| formula | space group | case | theory | remark | result |
|---|---|---|---|---|---|
| HfZrS2TeSe | Pm | - | optB88-vdW | - | theoretical HOMO-LUMO gap 0.000 eV |
| AlSb (aluminum antimonide) | P3m1 | neutral missing Sb atom, +1% biaxial strain in the (0001) plane, 36-atom supercell | DFT-PBE | - | theoretical HOMO-LUMO gap 0.000 eV |
| Mg3La3TlGa2 | P3 | neutral Ga vacancy (next to 3 La and 6 Mg), 27-atom cell | DFT (LDA) | - | theoretical HOMO-LUMO gap 0.000 eV |
| AgFeMo2O8 (silver iron molybdenum oxide) | P2 | neutral Cu interstitial defect, supercell of 24 atoms | DFT-HSE06 | not the ground state | theoretical HOMO-LUMO gap 0.930 eV; net spin magnetic moment per cell 9 Bohr magnetons; largest local magnetic moment (spin contribution) 3.919 Bohr magnetons |
| Ga3AlSb4 (gallium aluminum antimonide) | R3m | Sn incorporated on the Ga sublattice (site 1 of 3), site fraction 1/12 | DFT-PBE | - | theoretical HOMO-LUMO gap 0.000 eV |
| SiGe | P3m1 | neutral missing Ge atom, supercell of 36 atoms | DFT-PBE | - | theoretical HOMO-LUMO gap 0.000 eV |
| Bi5Sb3 (bismuth antimonide) | R3m | - | DFT-HSE06 | doubtful: the step to a band edge, which was taken from another method's bands, may not hold here | theoretical HOMO-LUMO gap 0.000 eV |
| SnBiSbSe4 | R3m | - | rev-vdW-DF2 | - | theoretical HOMO-LUMO gap 0.143 eV |
| As2Te3 | - | S incorporated on the As sublattice (3-fold site) in a sheet, 25% S doping | AM05 | - | theoretical HOMO-LUMO gap 0.000 eV |
| WMoSe2Te2 | P3m1 | Bi incorporated on the Se sublattice (site 1 of 4), site fraction 1/16 | RPBE | doubtful: the moment doesn't fit the electron count, so bands are partly filled on this k-mesh | theoretical HOMO-LUMO gap 0.000 eV |
| BaPbTi2O6 (barium lead titanium oxide) | Imm2 | Fe incorporated on the Ti sublattice, 12.5% Fe doping | PBEsol+U | - | theoretical HOMO-LUMO gap 0.358 eV |
| SrGaSnH (strontium gallium tin hydride) | P3m1 | P incorporated on the Sn sublattice, site fraction 1/9 | DFT-HSE06 | - | theoretical HOMO-LUMO gap 0.000 eV; largest local magnetic moment (spin contribution) 0.067 Bohr magnetons |
| WMo2Si6 | C222 | neutral Mo-on-W antisite, 36-atom cell | DFT (LDA) | - | theoretical HOMO-LUMO gap 0.000 eV |
| Ga4TeSeS2 | P3m1 | neutral S vacancy (site 1 of 2), 32-atom cell | PBE+D3(BJ) | - | theoretical HOMO-LUMO gap 0.000 eV |
| Si6Ge5Sn | P3m1 | - | GFN1-xTB (tight binding) | - | theoretical HOMO-LUMO gap 0.151 eV |
| CdZn5O6 | P3m1 | - | DFT-PBEsol | - | theoretical HOMO-LUMO gap 0.164 eV |
| InAlN2 (indium aluminum nitride) | P3m1 | Cd incorporated on the In sublattice (site 3 of 3), 16.7% Cd doping | r2SCAN+D3(BJ) | doubtful: the moment doesn't fit the electron count, so bands are partly filled on this k-mesh | theoretical HOMO-LUMO gap 0.000 eV |
| Mg2Pd3O8 (magnesium palladium oxide) | P6_3mc | Cu incorporated on the Pd sublattice, site fraction 1/6 | DFT-PBEsol | - | theoretical HOMO-LUMO gap 0.040 eV |
| AlGa3B2P6 | Pm | C incorporated on the P sublattice (site 6 of 6), 16.7% C doping | PBE+D3 | - | theoretical HOMO-LUMO gap 0.000 eV |
| WMoS2Se2 | P3m1 | neutral Mo vacancy (next to 3 S and 3 Se), 36-atom cell | DFT (LDA) | - | theoretical HOMO-LUMO gap 0.000 eV |
| β-Si3N4 | - | neutral native N interstitial, supercell of 28 atoms | HSE06@PBE | - | theoretical HOMO-LUMO gap 2.211 eV; net spin magnetic moment per cell 1 Bohr magnetons; largest local magnetic moment (spin contribution) 0.162 Bohr magnetons |
| Ga2AsSb | P3m1 | neutral As vacancy, 36-atom cell | DFT-PBE | - | theoretical HOMO-LUMO gap 0.000 eV |
| HfSiO4 | F-43m | Al incorporated on the Si sublattice, site fraction 1/4 | PBE0 | - | theoretical HOMO-LUMO gap 0.000 eV; net spin magnetic moment per cell 1 Bohr magnetons; largest local magnetic moment (spin contribution) 0.159 Bohr magnetons |
| Sn2S3Se | Ima2 | Sb incorporated on the Se sublattice, site fraction 1/4 | DFT-PBEsol | - | theoretical HOMO-LUMO gap 0.000 eV |